Calculated properties

Calculations on Cu substituting for Mo at the (211) twin boundary in C11b MoSi2 (0.85 nm² per solute atom) with RPBE (remark: not checked against measurements) yield a segregation energy from a substitutional site in bulk MoSi2 (negative if bound) (most stable site) of -0.97 eV.